MgGeN₂(112̄0) slab (P3m1), 8.0 Å slab / SevenNet-0 (machine-learned potential) / γ_surf 1.1 J/m^2